CoPtSi4 (P4/mmm) by r²SCAN (remark: doubtful: the cell and its end members may not have kept one structure) => mixing enthalpy with respect to Fm-3m CoSi2 and Fm-3m PtSi2 -19.53 meV per atom